Simulation summary

the reaction Si3H8* → SiH3SiHSiH3* + H* on Co/Si-terminated CoSi2(110) / harmonic transition-state theory on r2SCAN+rVV10//rev-vdW-DF2 (remark: the same calculation in rev-vdW-DF2 missed its lab check on barriers; an adsorbate has partly split; a lower path, on which other bonds change too, may exist; it probably has a faster way to split; only an estimate, as no saddle converged; a reactant or product has no intact minimum) / log₁₀(k_−1/s⁻¹), reverse step, per site with θ = 1 for each reacting adsorbate, T = 300 °C: -11.5
amorphous InGaZnO$_{4}$, In atom (neighbours O at 2.01, 2.10 and 2.15 Å; H at 1.78 Å; nearest metal Ga at 3.17 Å; 1.78 Å from the defect) at an O vacancy holding two H (charge 0; as two H on metals; the missing O was bonded to 3 In and 1 Zn; nearest metals In at 2.1 Å, In at 2.3 Å, Zn at 2.3 Å, In at 2.4 Å and Zn at 2.9 Å) / r²SCAN (remark: such values missed their lab check, which had only other elements; a learned potential made the glass; includes a lasting rearrangement of the glass) / C_Q(¹¹⁵In): -316 MHz / quadrupolar asymmetry parameter η$_{Q}$: 0.47